Simulation summary

At the HSE06 on r2SCAN geometries level, an O atom (bonded to 3 In at 2.08 to 2.12 Å) in low-density amorphous InGaZnO4 (4.75 g/cm³) (pristine structure from quench run 7) (remark: such values missed their lab check; a learned potential made the glass) shows a quadrupole coupling C_Q of ¹⁷O of 5.15 MHz.
According to DD-PBE0 on HSE06 geometries, the fluorine–germanium complex (F_i–Ge_Si) in low quartz (silica) (charge 0, spin 1/2, about C1 symmetry, nucleus: Si with 4 O at 1.61 to 1.62 Å, 4.29 Å from the atom with the most spin) (remark: HSE06, which gave the structure, may spread the hole too far; the isotropic part lacks core polarization) has an isotropic ²⁹Si hyperfine coupling a of 0.92 MHz and an axial ²⁹Si hyperfine coupling b (A∥ = a + 2b) of -0.13 MHz.
According to r2SCAN ΔSCF on r2SCAN+rVV10 geometries, a C atom (in CHO2; bonded to H and 2 O) of reacted HCOOH (split into CHO2 (on Hf) and H (on O)) on amorphous HfO2 surface at a coverage of 6.7 OH per nm² (adsorbate coverage of 0.84 per nm²) (remark: its lab check passed, but had no case like this; one small patch, and a learned potential made the glass; other products may be lower; less sure, as electrons probably drifted into a level that the hole pulls down) has a core-level C 1s binding energy (from the vacuum level of the adsorbate-free surface, calibrated to one measured line) of 292.93 eV.